{"compound": "SnSbSe₄", "space_group": "C2/m", "method": "r²SCAN+rVV10", "Sn 5s orbital occupancy per atom": 1.3, "tin 5s band centre (filled states only, Fermi level at zero) [eV]": -8.09, "Sn 5p orbital occupancy per atom": 2.1, "Sb 5s orbital occupancy per atom": 1.7, "antimony 5s band centre (filled states only, Fermi level at zero) [eV]": -9.28, "Sb 5p orbital occupancy per atom": 2.5}
{"compound": "Fr₂H₂Se", "space_group": "C2/c", "method": "r²SCAN+rVV10", "H 1s orbital occupancy per atom": 1.0, "band center ε_1s − E_VBM of occupied H states [eV]": -7.77, "Se 4p orbital occupancy per atom": 5.4, "band center ε_4p − E_VBM of occupied Se states [eV]": -0.37}
{"compound": "Mg₄Pd₃As", "space_group": "R3̄m", "method": "r2SCAN meta-GGA", "Pd 4d orbital occupancy per atom": 9.7, "palladium 4d band centre (filled states only, Fermi level at zero) [eV]": -3.15, "As 4s orbital occupancy per atom": 1.9, "arsenic 4s band centre (filled states only, Fermi level at zero) [eV]": -11.35, "As 4p orbital occupancy per atom": 4.5, "arsenic 4p band centre (filled states only, Fermi level at zero) [eV]": -3.75}
{"compound": "Tl2AgCuCl5", "space_group": "Cmc21", "method": "r²SCAN+U+rVV10", "Tl 6s orbital occupancy per atom": 1.9, "thallium 6s band centre (filled states only, Fermi level at zero) [eV]": -3.42, "Tl 6p orbital occupancy per atom": 0.9, "Ag 4d orbital occupancy per atom": 9.8, "silver 4d band centre (filled states only, Fermi level at zero) [eV]": -2.26, "Cu 3d orbital occupancy per atom": 9.6}
{"compound": "Fe₅Co₃", "space_group": "I4/mmm", "method": "r2SCAN meta-GGA", "Fe 3d orbital occupancy per atom": 6.7, "iron 3d band centre (filled states only, Fermi level at zero) [eV]": -2.85, "Co 3d orbital occupancy per atom": 7.8, "cobalt 3d band centre (filled states only, Fermi level at zero) [eV]": -2.67}
{"compound": "Cs₆Au₃HBr₂", "space_group": "C2/m", "method": "r²SCAN+rVV10", "Cs 5p orbital occupancy per atom": 6.0, "band center ε_5p − E_VBM of occupied Cs states [eV]": -8.07, "Au 5d orbital occupancy per atom": 10, "band center ε_5d − E_VBM of occupied Au states [eV]": -1.78, "H 1s orbital occupancy per atom": 1.6, "band center ε_1s − E_VBM of occupied H states [eV]": -0.10}
{"compound": "CoNi₃Rh₂", "space_group": "C2/m", "method": "r2SCAN meta-GGA", "Co 3d orbital occupancy per atom": 7.6, "cobalt 3d band centre (filled states only, Fermi level at zero) [eV]": -2.98, "Ni 3d orbital occupancy per atom": 8.8, "nickel 3d band centre (filled states only, Fermi level at zero) [eV]": -2.27, "Rh 4d orbital occupancy per atom": 8.3, "rhodium 4d band centre (filled states only, Fermi level at zero) [eV]": -3.19}
{"compound": "ScZr₅Ir₆", "space_group": "C2/m", "method": "r2SCAN meta-GGA", "Sc 3d orbital occupancy per atom": 1.8, "scandium 3d band centre (filled states only, Fermi level at zero) [eV]": -3.10, "Zr 4d orbital occupancy per atom": 3.0, "zirconium 4d band centre (filled states only, Fermi level at zero) [eV]": -3.23, "Ir 5d orbital occupancy per atom": 8.0, "iridium 5d band centre (filled states only, Fermi level at zero) [eV]": -3.30}
{"compound": "TlLa₂ScO₆", "space_group": "P2₁/c", "method": "r2SCAN meta-GGA", "Tl 6s orbital occupancy per atom": 0.7, "band center ε_6s − E_VBM of occupied Tl states [eV]": -5.46, "Tl 6p orbital occupancy per atom": 0.7, "band center ε_6p − E_VBM of occupied Tl states [eV]": -2.81, "La 5d orbital occupancy per atom": 1.2, "band center ε_5d − E_VBM of occupied La states [eV]": -2.24}
{"compound": "Y₃CoBi", "space_group": "P2₁/m", "method": "r²SCAN+rVV10", "Y 4d orbital occupancy per atom": 2.1, "yttrium 4d band centre (filled states only, Fermi level at zero) [eV]": -1.80, "Co 3d orbital occupancy per atom": 7.8, "cobalt 3d band centre (filled states only, Fermi level at zero) [eV]": -2.09, "Bi 6s orbital occupancy per atom": 1.6, "bismuth 6s band centre (filled states only, Fermi level at zero) [eV]": -11.46}
{"compound": "LaCu₄Al₆", "space_group": "P6̄m2", "method": "r2SCAN meta-GGA", "Al 3p orbital occupancy per atom": 2.3, "aluminum 3p band centre (filled states only, Fermi level at zero) [eV]": -3.97}
{"compound": "Cs₄RbCd₃F₁₂", "space_group": "Im3̄m", "method": "r2SCAN meta-GGA", "F 2p orbital occupancy per atom": 5.8, "fluorine 2p band centre (filled states only, Fermi level at zero) [eV]": -1.59}
{"compound": "Mg₃CrBr₈", "space_group": "C2/m", "method": "r²SCAN+U+rVV10", "Cr 3d orbital occupancy per atom": 4.6, "band center ε_3d − E_VBM of occupied Cr states [eV]": -2.15, "Br 4p orbital occupancy per atom": 5.6, "band center ε_4p − E_VBM of occupied Br states [eV]": -3.43}
{"compound": "Gd2Bi2O7", "space_group": "Fd-3m", "method": "r2SCAN meta-GGA", "Gd 5d orbital occupancy per atom": 1.1, "gadolinium 5d band centre (filled states only, Fermi level at zero) [eV]": -3.94, "Gd 4f orbital occupancy per atom": 7.1, "gadolinium 4f band centre (filled states only, Fermi level at zero) [eV]": -4.35, "Bi 6s orbital occupancy per atom": 1.4, "bismuth 6s band centre (filled states only, Fermi level at zero) [eV]": -9.12}
{"compound": "HfNb₂Si", "space_group": "Cmcm", "method": "r2SCAN meta-GGA", "Hf 5d orbital occupancy per atom": 3.0, "hafnium 5d band centre (filled states only, Fermi level at zero) [eV]": -1.61, "Nb 4d orbital occupancy per atom": 4.3, "niobium 4d band centre (filled states only, Fermi level at zero) [eV]": -1.78, "Si 3p orbital occupancy per atom": 2.9, "silicon 3p band centre (filled states only, Fermi level at zero) [eV]": -3.09}
{"compound": "La₃Ni₂Al₃", "space_group": "Cmcm", "method": "r2SCAN meta-GGA", "La 5d orbital occupancy per atom": 2.3, "lanthanum 5d band centre (filled states only, Fermi level at zero) [eV]": -1.85, "La 4f orbital occupancy per atom": 0.2, "lanthanum 4f band centre (filled states only, Fermi level at zero) [eV]": -1.25, "Ni 3d orbital occupancy per atom": 8.9, "nickel 3d band centre (filled states only, Fermi level at zero) [eV]": -1.96}